| crystal | functional | remark | segregation energy from the same defect in bulk NiAl (negative if bound) [eV] |
|---|---|---|---|
| diffusion of the Ni vacancy along the Σ7 (321)[-111] symmetric tilt grain boundary in CsCl-type NiAl | RPBE | not checked against measurements | -0.04 |